DFT results

We ran RPBE//r2SCAN+rVV10 on the etch step HCl(g) → Cl (on 1 Ti) + H (on 1 N) (HCl splitting its H-Cl bond, starting over Ti and N) on clean TiN(100) slab (cell area 1.16 nm²) (remark: not checked against measurements; its electronic state is in doubt) and found that its ΔE from the separated reactants to the product is -0.77 eV.

When an O atom (bonded to 1 In and 2 Ga at 1.88 to 2.12 Å) in low-density non-crystalline InGaZnO4 (mass density 5.53 g/cm³) (defect-free quenched configuration #6) is calculated with LAK on r2SCAN geometries (remark: such values missed their lab check; a learned potential made the glass), the nuclear quadrupole coupling constant C_Q of ¹⁷O is 4.95 MHz.

We ran PBE0-D3(BJ) on r2SCAN+rVV10 geometries on the reaction Si-O + HCl → Si-Cl + H-O of one molecule with one Si-O bond in SiO2 (amorphous, Si:OH = 6:1, model formula Si36O75H6) (one bond chosen as representative, 1.64 Å long, coordination 4 O at the attacked Si and 2 Si at the leaving O, angle at that O 132°) (remark: barely checked against measurements; the glass is a bond-switching model; probably about 0.2 eV too low, to judge by coupled cluster on molecules; the highest of 2 saddles; includes a lasting rearrangement of the glass) and found that its reaction barrier measured from the free molecule and the empty glass is 1.74 eV.

When a Ga atom (bonded to 4 O; 2.52 Å from the defect) at interstitial H (charge -1; as a hydroxyl; nearest metals Ga at 2.5 Å, Ga at 2.5 Å, Ga at 2.7 Å, Ga at 3.0 Å and Ga at 3.1 Å) in amorphous ternary oxide containing indium and gallium in a mole ratio of 1 to 5 is calculated with LAK on r2SCAN geometries (remark: such values missed their lab check; a learned potential made the glass; metals trap two of the electrons, and in HSE06 such forms are almost never as stable as charge +1; includes a lasting rearrangement of the glass), the ⁷¹Ga quadrupole coupling constant (C_Q) is -13.1 MHz.

We ran optB88-vdW//rev-vdW-DF2 on Ti(C6H6)2 adsorbate on the silicon-terminated (111) face of TiSi2 in the C54 structure (remark: the same calculation in rev-vdW-DF2 missed its lab check) and found that its adsorption energy E_ads (negative = bound) is -1.16 eV and its formation energy with Ti(s), CH4(g) and H2(g) as reference states is 11.35 eV.

When an N atom (in C7H11NZr; bonded to 2 C and Zr; accepting an H bond from O) of the adsorbed product of the step O-Zr(C5H5)(NMe2)2* + H → O-Zr(C5H5)(NMe2)* + HNMe2 (earlier: ZrCp(NMe2)3 binds at O-H and loses NMe2 as HNMe2) on hydroxylated α-cristobalite SiO2(101) (single silanols, 4.9 OH/nm²) (coverage = 0.61/nm2) is calculated with r2SCAN+rVV10 (remark: the product may have lower forms), the internuclear distance of the nitrogen-carbon bond is 1.46 Å, the internuclear distance of the nitrogen-zirconium bond is 2.17 Å, the d(H···A) of the H-bond accepted from O is 1.60 Å and the vertical position with respect to the top non-H surface atom prior to adsorption is 1.6 Å.

When an In atom (neighbours O at 2.02, 2.08, 2.09, 2.11 and 2.20 Å; nearest metal In at 3.08 Å; 5.28 Å from the defect) at an O vacancy (charge +1; the missing O was bonded to 2 In and 2 Ga; nearest metals Ga at 1.8 Å, In at 2.5 Å, Ga at 2.6 Å, In at 2.8 Å and Ga at 3.4 Å) in amorphous ternary oxide containing indium and gallium in a mole ratio of 2 to 1 is calculated with LAK on r2SCAN geometries (remark: a learned potential made the glass; it may ionize in a larger cell; this form is never the stable one in HSE06), the integrated s spin density within the atom's PAW sphere is 0.004 electrons, the spin-up minus spin-down p occupancy of the atom's PAW sphere is 0.004 electrons and the d spin density integrated over the atom's PAW sphere is 0.001 electrons.

We ran RPBE//r2SCAN+rVV10 on the reaction SiH3CH3(g) → SiH3* + CH3* (dissociative adsorption; SiH3 goes to the Ge atom and CH3 to the Si atom) at neighbouring atoms of two dimers in one row (bare Si and bare Ge) on Si(001)-(2×1):H surface, apart from the reacting sites (surface supercell of 2.36 nm²) (remark: not checked against measurements) and found that its binding energy before reaction (negative if bound) is -0.01 eV and its ΔE_rxn from the separated reactants to the product is -1.73 eV.

We ran optB88-vdW//r2SCAN+rVV10 on MoO2Cl2 adsorbed on a full inhibitor layer of aniline (bound by aniline + OH* → C6H6N* + H2O; 4.5 per nm²) on amorphous Al2O3 with 7.2 OH per nm² (1.11 nm² cell) (remark: not checked against measurements; one patch of a glass that a learned potential made; the slab has a lower form) and found that its energy of molecular adsorption, with negative values meaning bound is -0.39 eV.

When the reaction SiH3CH3(g) + H* → SiH2CH3* + H2(g) (exchange with a surface group; the molecule's Si atom gives one of its own H atoms to the leaving group, and takes the surface's) at a surface Si atom on H-covered Si(110) (1.25 nm² cell) is calculated with r2SCAN+rVV10 (remark: its k-points omit Γ, so the gap may be too wide), the E_LUMO − E_vac of the slab after reaction, with any gaseous byproduct removed is -3.11 eV.

When the reaction N-H* + HfCp2Me2 → N-Hf(C5H5)Me2* + CpH (HfCp2Me2 = bis(cyclopentadienyl)dimethylhafnium) on a-Si3N4 with 4.3 NH2/nm² and 4.3 NH/nm² (supercell area of 1.16 nm²) is calculated with HSE06-D3(BJ)//r2SCAN+rVV10 (remark: not checked against measurements; its edge-sharing tetrahedra may be unusually reactive; one patch of a glass that a learned potential made; the slab has a lower form), the ΔE, separated reactants → adsorbed products is -0.14 eV, the reaction energy from the separated reactants to the separated products is 0.32 eV and the by-product desorption energy is 0.45 eV.

When a free-standing (110) film of 4 cation layers cut from tetragonal (P42/nmc) Hf0.5Zr0.5O2 (indexed on a 3.6 × 3.6 × 5.2 Å cell, Hf and Zr in alternate planes, with 2 × (O replaced by 2 F) on each face per 26 Å² cell) is calculated with HSE06 on r2SCAN+rVV10 geometries (remark: not checked against measurements; the film left that phase as it relaxed, and what it became depends on the search; the bare film was held to its symmetry), the reaction energy relative to the bare film per O replaced by 2 F, consuming HF and releasing H2O (negative if favorable) is -2.977 eV.

We ran ωB97M-V//ωB97X-D3(BJ) on the fragmentation pathway [TaCl5(NH3)]⁺ → TaCl4(NH3) + [Cl]⁺ (gas phase) (remark: not checked against measurements) and found that its dissociation energy D_0 is 6.84 eV.

We ran rev-vdW-DF2 on an AlCl2F adsorbate on γ-phase TiAl(110) with Al termination and found that its ΔZPE_ads is 0.01 eV, its net QTAIM charge on the adsorbate is -1.31 e, its work-function difference between the surface with and without the adsorbate, one adsorbate per 1.37 nm² is 0.42 eV and its maximum harmonic vibrational wavenumber of the adsorbate is 471 1/cm.

When the reaction SiI2N(CH3)2* → SiIN(CH3)2* + I* on Si-terminated tetragonal WSi2(112) is calculated with optB88-vdW//rev-vdW-DF2 (remark: the same calculation in rev-vdW-DF2 missed its lab check), the activation barrier relative to the adsorbed reactant is 0.05 eV.

When a missing P atom in indium phosphide (charge 0, spin 1/2, about D2d symmetry, nucleus: P with 4 In at 2.56 to 2.65 Å, 2.65 Å from the atom with the most spin, mean of 4 alike) is calculated with HSE06 (remark: this charge is never the stable one; a mean over unlike nuclei or directions; the isotropic part lacks core polarization), the ³¹P A-tensor principal component of least magnitude is -9.72 MHz, the intermediate-magnitude principal value of the ³¹P hyperfine tensor is -10.3 MHz and the largest-magnitude principal value of the ³¹P hyperfine tensor is -15.9 MHz.

When an O atom (neighbours Ga at 1.77 Å (which has 4 O), Zn at 2.01 Å (5 O), In at 2.06 Å (6 O)) in non-crystalline In–Ga–Zn oxide with [In]:[Ga]:[Zn] = 1:2:1 (defect-free, melt-quenched sample 4, broadened by 1 eV, energy scale aligned to the experimental peak of ZnO) is calculated with r2SCAN with a full core hole (remark: such values missed their lab check; a learned potential made the glass), the position of the 5th of 5 absorption peaks at the O K edge is 545.4 eV.

We ran RPBE ΔSCF on r2SCAN+rVV10 geometries on a surface Ru atom (bonded to 6 Al and 4 Ru, and to S of the adsorbate; 0.1 Å above the adsorbate-free surface's top heavy atom; one of 2 alike) beside intact adsorbed H2S on pristine RuAl (110) facet (coverage = 1.00/nm2) (remark: its lab check passed, but had no case like this; its calibration, in a metal, may not carry over; at best metastable, as a reacted form is lower) and found that its Ru 3d5/2 binding energy (referenced to the Fermi level, calibrated to one measured line) is 278.86 eV.

When the gas-phase dissociation iPr-amd⁻ → CH3CNCH(CH3)2 + NiPr⁻ (parent molecule: the neutral radical of the N,N'-diisopropylacetamidinato ligand) is calculated with ωB97M-V//ωB97X-D3(BJ) (remark: not checked against measurements), the dissociation energy D_0 is 5.14 eV.

When the gas-phase dissociative electron attachment e⁻ + SiH2(OH)2 → SiH(OH)2 + H⁻ is calculated with ωB97M-V//ωB97X-D3(BJ) (remark: not checked against measurements), the minimum energy thermochemically required for the reaction at 0 K is 3.28 eV.

When an O atom (bonded to 2 In and 2 Zn; 2.60 Å from the defect) at an O vacancy (charge +2; the missing O was bonded to 1 In, 1 Ga and 2 Zn; nearest metals Zn at 2.1 Å, Zn at 2.1 Å, In at 2.4 Å, Ga at 2.6 Å and In at 3.0 Å) in amorphous In-Ga-Zn oxide (In:Ga:Zn = 2:1:3) is calculated with HSE06 on r2SCAN geometries (remark: such values missed their lab check; a learned potential made the glass), the nuclear quadrupole coupling constant C_Q of ¹⁷O is 1.52 MHz.

When the reaction Mo(CO)6 → Mo(CO)5* + CO on 4H-SiC(0001), with one H on each top Si atom (0.98 nm² cell, gas at 10 Pa) is calculated with transition-state theory on rev-vdW-DF2//r2SCAN+rVV10 (remark: this method missed its lab check on sticking probabilities; on the hexagonally stacked one of this polytype's two terraces; the saddle may be that of another motion), the log10 of the site-normalized net reaction rate in s⁻¹ at 150 °C, with competing channels neglected is -15.1, the log10 of the site-normalized net reaction rate in s⁻¹ at 250 °C, with competing channels neglected is -12.0, the log10 of the site-normalized net reaction rate in s⁻¹ at 350 °C, with competing channels neglected is -9.8 and the log10 of the site-normalized net reaction rate in s⁻¹ at 450 °C, with competing channels neglected is -8.2.

When ReCoB (Pnma, no. 62) (at the r2SCAN equilibrium geometry, lattice constants ordered b < a < c) is calculated with PBEsol + Boltzmann transport with a constant relaxation time (remark: the same calculation in r2SCAN missed its lab check on Hall coefficients for a constant mean free path; a component's sign depends on the scattering that is assumed; so anisotropic that a polycrystal's value can lie far from the mean), the 295 K ordinary Hall coeff. (low field, B along a, − for electrons, + for holes) is -0.500 ×10⁻¹⁰ m³/C, the weak-field ordinary Hall coefficient at 295 K with the magnetic field along the b axis is -4.17 ×10⁻¹⁰ m³/C, the low-field ordinary Hall coefficient RH at 295 K for B ∥ c is 1.12 ×10⁻¹⁰ m³/C and the orientationally averaged weak-field ordinary Hall coefficient at 295 K is -1.18 ×10⁻¹⁰ m³/C.

When LaIr3B2 (P6/mmm) (r2SCAN structure) is calculated with HSE06 + Boltzmann transport with a constant mean free path (remark: the same calculation in r2SCAN missed its lab check; so anisotropic that a polycrystal's value can lie far from the mean), the 295 K ordinary Hall coeff. (low field, B along a, − for electrons, + for holes) is 1.58 ×10⁻¹⁰ m³/C, the low-field ordinary Hall coefficient RH at 295 K for B ∥ c is 3.52 ×10⁻¹⁰ m³/C and the orientationally averaged weak-field ordinary Hall coefficient at 295 K is 2.23 ×10⁻¹⁰ m³/C.